Calculated properties

LAK on r2SCAN geometries gives a Zn atom (bonded to 4 O at 1.94 to 1.99 Å) in a-InGaZnO4 (low density, 5.53 g/cc) (defect-free, quenched sample 8) (remark: such values missed their lab check; a learned potential made the glass) a ⁶⁷Zn C_Q of 10.8 MHz.